Computed values

formula; symmetry; system; functional; defect formation energy [eV]
NiCoTi2Si2; Pmn21; neutral Ni antisite on the Ti site (Ni_Ti) (site 2 of 2), vs. pure elements, 24 atoms/cell; PET-OMat-S (machine-learned potential); 1.63